Calculated properties

compound  theory  vibrational free energy at 50 K [meV/atom]  vibrational free energy at 100 K [meV/atom]  vibrational free energy at 200 K [meV/atom]  vibrational free energy at 298 K [meV/atom]  vibrational free energy at 600 K [meV/atom]  vibrational free energy at 1000 K [meV/atom]
CrB-type tungsten monoboride  DFT-r2SCAN  68  66  56  39  -49  -222